[DFT (PBEsol)] fluorite-type nickel disilicide: density of states within about 0.2 eV of the Fermi level = 0.299 states/eV per atom, mean Fermi velocity = 6.641 10⁵ m/s, shear modulus (Hill average) = 52.17 GPa, Young's modulus (Hill average) = 141.0 GPa, elastic constant C11 = 198.0 GPa, elastic constant C12 = 138.1 GPa
[r2SCAN meta-GGA] Co5PdPt2 (space group R3m), on the lattice of Co5PdNi2: density of states within about 0.2 eV of the Fermi level = 0.833 states/eV per atom, spin polarisation near the Fermi level = -57.06 %, largest spin moment on one atom = 1.996 μB
[r²SCAN-L] W2CoPt (space group Pmmm), on the lattice of W2IrPt: density of states within about 0.2 eV of the Fermi level = 0.691 states/eV per atom, mean Fermi velocity = 3.844 10⁵ m/s, spin polarisation near the Fermi level = 11.38 %, largest spin moment on one atom = 0.970 μB
[GAM] TiCoNiZn (space group F-43m): density of states within about 0.2 eV of the Fermi level = 0.934 states/eV per atom, mean Fermi velocity = 2.589 10⁵ m/s
[DFT-LDA] cubic perovskite BaNbO₃ (space group Pm3̄m, no. 221), (110)-plane biaxial strain: -2%: density of states within about 0.2 eV of the Fermi level = 0.239 states/eV per atom
[DFT-LDA] WRu₂Zn (space group P4/mmm, no. 123): density of states within about 0.2 eV of the Fermi level = 0.529 states/eV per atom, mean Fermi velocity = 3.916 10⁵ m/s
[GFN1-xTB (tight binding)] titanium(III) sulfide (Ti₂S₃) (space group R3̄, no. 148), uniaxial strain ∥ [112̄0]: +3%, transverse dimensions constant (remark: doubtful: it relaxed to a cell whose proportions differ from the given one's by over 8%): density of states within about 0.2 eV of the Fermi level = 4.091 states/eV per atom, energy relative to the unstrained cell = 6.300 meV/atom, uniaxial stress, positive in tension = 3.271 GPa
[SG4] In₅Sn₂ (space group C2/m, no. 12), uniaxial [100] strain of +0.5% (remark: doubtful): density of states within about 0.2 eV of the Fermi level = 0.460 states/eV per atom
[rVV10] Cu₂RhCl₆ (space group R3̄, no. 148): density of states within about 0.2 eV of the Fermi level = 1.022 states/eV per atom, spin polarisation near the Fermi level = -49.17 %, largest spin moment on one atom = 0.214 μB
[AM05] Pt₃PdNi₄ (space group Pmm2, no. 25): density of states within about 0.2 eV of the Fermi level = 1.636 states/eV per atom, spin polarisation near the Fermi level = -49.59 %, largest spin moment on one atom = 0.733 μB
[r2SCAN meta-GGA] Ge₃Si₄C₃ (space group R3m, no. 160), external pressure of 1.5 GPa: density of states within about 0.2 eV of the Fermi level = 0.132 states/eV per atom
[PBEsol+SOC] PaAsSe (space group P4/nmm) (remark: doubtful): density of states within about 0.2 eV of the Fermi level = 1.745 states/eV per atom, largest spin moment on one atom = 0.096 μB, largest orbital moment on one atom, in size = 0.087 μB
[HSE06 hybrid DFT] MgLa₃O (space group Pm3̄m, no. 221), uniaxial [001] strain of -1%: density of states within about 0.2 eV of the Fermi level = 0.548 states/eV per atom
[vdW-DF2] TaCo₃B₂ (space group P6/mmm, no. 191): density of states within about 0.2 eV of the Fermi level = 0.492 states/eV per atom
[HSE06 hybrid DFT] Pt₄S (space group P4̄2₁c, no. 114), external pressure of 5 GPa: density of states within about 0.2 eV of the Fermi level = 0.249 states/eV per atom
[rVV10] Al₃Cu₄ (space group I4/mmm, no. 139): density of states within about 0.2 eV of the Fermi level = 0.201 states/eV per atom
[HSE12] CuCo₂Ni (space group I4̄m2, no. 119): density of states within about 0.2 eV of the Fermi level = 0.145 states/eV per atom, spin polarisation near the Fermi level = 36.33 %, largest spin moment on one atom = 2.141 μB
[HSE12s] As₄Te₃ (space group R3̄m, no. 166): density of states within about 0.2 eV of the Fermi level = 0.082 states/eV per atom
[TASK] Mn2CoSi3 (space group Cmmm) (remark: not the ground state): density of states within about 0.2 eV of the Fermi level = 0.499 states/eV per atom, spin polarisation near the Fermi level = -18.73 %, largest spin moment on one atom = 2.513 μB
[SCAN] W₅Al (space group C2/m, no. 12): density of states within about 0.2 eV of the Fermi level = 0.500 states/eV per atom
[r2SCAN meta-GGA] Sr₂Cd₃GaSn₄ (space group P4̄m2, no. 115) (remark: doubtful): density of states within about 0.2 eV of the Fermi level = 0.229 states/eV per atom
[mBEEF] TaNb₄TiC₃ (space group Cm, no. 8): density of states within about 0.2 eV of the Fermi level = 0.315 states/eV per atom
[r2SCAN meta-GGA] molybdenum diarsenide (MoAs₂) (space group Cmc2₁, no. 36): density of states within about 0.2 eV of the Fermi level = 0.173 states/eV per atom
[DFT (PBEsol)] NiHg8 (space group I4/mmm), on the lattice of NiAu8: density of states within about 0.2 eV of the Fermi level = 0.379 states/eV per atom